Simulation summary

C8H3ClN4S4 (P21/c) by r2SCAN+rVV10 → volume 13.7 Å³/atom
V$_2$CuAl (P4/mmm, tetragonal) by r2SCAN → volume 13.5 Å³/atom
InGa$_{14}$Sn (Amm2, orthorhombic) by r2SCAN → volume 20.4 Å³/atom
Rb$_3$MgCd$_2$Br$_9$ (P-3m1, trigonal) by r2SCAN+rVV10 → volume 31.6 Å³/atom
ThCo$_2$As$_2$ (P4/nmm, tetragonal) by r2SCAN → volume 16.2 Å³/atom
Ni$_3$(O$_2$)$_4$ (R-3, rhombohedral) by r2SCAN+U → volume 9.4 Å³/atom
Ba$_3$InGa$_3$ (C2/m, monoclinic) by r2SCAN → volume 32.6 Å³/atom
O6RhSr2Ti (Fm-3m) by r2SCAN → volume 11.9 Å³/atom